DFT results

| Compound | Case | Theory | Calculated bandgap [eV] |
|---|---|---|---|
| Hf4MgN5 | film with its surfaces parallel to the (001) planes, approx. thickness: 9 Å, orientation: {100} (parent cubic basis) | HSE | 0.00 |